diamond cubic Si (Fd-3m), B on Si's site next to interstitial Cr, charge +1, spin 2, about Cs symmetry, nucleus: Si with 1 B at 2.19 Å, 3 Si at 2.38 to 2.45 Å and 1 Cr at 2.61 Å, 2.61 Å from the atom with the most spin | DD-PBE0 on HSE06 geometries | atomic spin population (Voronoi partitioning) 0.046 electrons
quartz (silicon(IV) oxide) (P3221, no. 154), substitutional carbon on the silicon site (C_Si), charge +1, spin 1/2, about C1 symmetry, nucleus: Si with 4 O at 1.61 to 1.62 Å, 4.18 Å from the atom with the most spin | DD-PBE0 on HSE06 geometries | atomic spin population (Voronoi partitioning) 0.000 electrons
monoclinic hafnium dioxide (P21/c, no. 14), substitutional fluorine on the oxygen site (F_O), charge 0, spin 1/2, on the O site with 3 Hf at a mean 2.08 Å, about C1 symmetry, nucleus: Hf with 7 O at 2.04 to 2.25 Å, 3.53 Å from the atom with the most spin | PBEsol on HSE06 geometries | atomic spin population (Voronoi partitioning) 0.015 electrons
4H-SiC (P63mc), Fe on Si's site, 4H polytype, charge +1, spin 3/2, on the hexagonal site of Si, about C3v symmetry, nucleus: Si with 4 C at 1.87 to 1.91 Å, 3.09 Å from the atom with the most spin, mean of 6 alike | HSE (remark: the ground state is unsure) | atomic spin population (Voronoi partitioning) 0.010 electrons | atomic s spin population ρs (PAW sphere) 0.003 electrons | Np↑ − Np↓ in the atom's PAW sphere 0.006 electrons | integrated d spin density inside the atomic PAW sphere -0.002 electrons
hexagonal La2O3 (P-3m1), vacancy of La, charge 0, spin 1/2, about C1 symmetry, nucleus: La with 8 O at 2.32 to 2.91 Å, 2.84 Å from the atom with the most spin | PBEsol on HSE06 geometries (remark: a lower, rearranged state exists; the state is in doubt) | atomic spin population (Voronoi partitioning) 0.001 electrons
rutile tin(IV) oxide (P42/mnm, no. 136), missing tin atom (V_Sn), charge -2, spin 1, about Ci symmetry, nucleus: Sn with 6 O at 1.96 to 2.10 Å, 3.83 Å from the atom with the most spin, mean of 2 alike | r2SCAN on HSE06 geometries (remark: this charge is never the stable one) | atomic spin population (Voronoi partitioning) -0.001 electrons
indium gallium zinc oxide (InGaZnO4) (P2/m, no. 10), fluorine–fluorine complex (F_O–F_i), Ga and Zn ordered in rows, charge +2, spin 1, on the O site with 2 Ga and 2 Zn at a mean 1.99 Å, about C1 symmetry, nucleus: F with 1 Ga at 1.89 Å and 2 Zn at 2.00 to 2.03 Å, part of the defect, 4.51 Å from the atom with the most spin | r2SCAN on HSE06 geometries (remark: the defect's images may have set the spin's place) | atomic spin population (Voronoi partitioning) 0.020 electrons
zinc-blende Si0.5Ge0.5, vacancy–fluorine complex (V_Ge–F_i), an ordered alloy, charge -2, spin 1/2, about Cs symmetry, nucleus: Ge with 4 Si at 2.40 to 2.43 Å, 4.13 Å from the atom with the most spin, mean of 2 alike | DD-PBE0 on HSE06 geometries | atomic spin population (Voronoi partitioning) 0.025 electrons
zircon-type hafnium(IV) silicate, substitutional boron on the silicon site (B_Si), charge +1, spin 1, about C2v symmetry, nucleus: Hf with 8 O at 2.11 to 2.28 Å, 3.99 Å from the atom with the most spin | r2SCAN on HSE06 geometries (remark: a lower, rearranged state exists) | atomic spin population (Voronoi partitioning) 0.003 electrons
sinoite (disilicon dinitride oxide), fluorine–vacancy complex (F_O–V_N), charge -1, spin 1/2, about C1 symmetry, nucleus: Si with 1 F at 1.68 Å, 2 N at 1.82 Å and 1 Si at 2.51 Å, with the most spin | r2SCAN on HSE06 geometries | atomic spin population (Voronoi partitioning) 0.289 electrons
indium monophosphide (InP), missing indium atom (V_In), charge -2, spin 1/2, about C3v symmetry, nucleus: In with 4 P at 2.56 Å, 6.36 Å from the atom with the most spin, mean of 3 alike | PBEsol on HSE06 geometries | atomic spin population (Voronoi partitioning) 0.006 electrons
gallium monoarsenide (GaAs), missing gallium atom (V_Ga), charge -2, spin 1/2, about C3v symmetry, nucleus: Ga with 4 As at 2.44 to 2.49 Å, 5.97 Å from the atom with the most spin, mean of 3 alike | PBEsol on HSE06 geometries (remark: sensitive to the k-mesh) | atomic spin population (Voronoi partitioning) 0.014 electrons
beta-trisilicon tetranitride (P63/m, no. 176), oxygen–vacancy complex (O_N–V_N), charge -1, spin 1/2, on the N site with 3 Si at a mean 1.73 Å and the N site with 3 Si at a mean 1.74 Å, about Cs symmetry, nucleus: Si with 2 N at 1.90 to 1.91 Å and 2 Si at 2.33 Å, with the most spin | r2SCAN on HSE06 geometries | atomic spin population (Voronoi partitioning) 0.611 electrons